First-principles data

compound  symmetry  method  result
NbTiHfN3  I4mm, #107  MACE-MPA-0 (machine-learned potential)  G_VRH 109.8 GPa; Hill-averaged Young's modulus 289.9 GPa; second-order elastic constant C11 461.2 GPa; second-order elastic constant C12 255.1 GPa; second-order elastic constant C13 162.1 GPa; second-order elastic constant C33 379.4 GPa
Na2SrPbBr6  R3  PET-OMAD-S (machine-learned potential)  G_VRH 5.95 GPa; Hill-averaged Young's modulus 16.15 GPa; second-order elastic constant C11 26.66 GPa; second-order elastic constant C12 16.07 GPa; second-order elastic constant C13 15.44 GPa; second-order elastic constant C33 23.17 GPa
Sc4P3Se  Pm-3m, #221  SevenNet-l3i5 (machine-learned potential)  G_VRH 43.25 GPa; Hill-averaged Young's modulus 113.9 GPa; second-order elastic constant C11 171.1 GPa; second-order elastic constant C12 69.87 GPa; second-order elastic constant C44 38.95 GPa; isotropic Poisson ratio (VRH) 0.317
YLi2RbCl6  R-3, #148  PET-OMAD-S (machine-learned potential)  G_VRH 7.97 GPa; Hill-averaged Young's modulus 20.44 GPa; second-order elastic constant C11 33.43 GPa; second-order elastic constant C12 11.07 GPa; second-order elastic constant C13 7.63 GPa; second-order elastic constant C33 23.95 GPa